At the DFT (PBEsol) level, Hf3Ti2Pt3 (P63/mcm) shows a density of states within about 0.4 eV of the Fermi level of 0.910 states/eV per atom.